First-principles data

DFT-r2SCAN run on amorphous InGaZnO4 cooled from the melt at 3 K/ps, In atom (bonded to 6 O; 3.86 Å from the defect) at interstitial H (charge -1; as a hydroxyl; nearest metals Ga at 2.4 Å, In at 2.5 Å, Zn at 2.6 Å, In at 2.6 Å and Ga at 3.5 Å) (remark: not checked against measurements; a learned potential made the glass; metals trap two of the electrons, and in HSE06 such forms are almost never as stable as charge +1; includes a lasting rearrangement of the glass; without the cell's charged background, about 0.2 eV higher per unit of positive charge; with the core hole its sign may differ) finished: In 1s binding energy shift in the initial-state approximation, relative to the In mean in the pristine film = 0.21 eV, initial-state contribution to the In 1s binding energy shift, referenced to the same atom with no defect present = 0.11 eV